Computed values

Task: estimate the r²SCAN result for LiTa₃C₂S₂ (R3̄m, rhombohedral).
Answer: formation energy -1.04 eV per atom

Task: estimate the r²SCAN result for Nb₇MoCo₈Sn₈ (F4̄3m, cubic).
Answer: formation energy -0.22 eV per atom

Q: What does r²SCAN give for Ho₂ScIr₂Si₃ (Cmcm, orthorhombic)?
A: The formation energy is -1.10 eV per atom.

Q: What does HSEsol give for Tl2ThBr6 (C2/c)?
A: The formation energy is -1.50 eV per atom.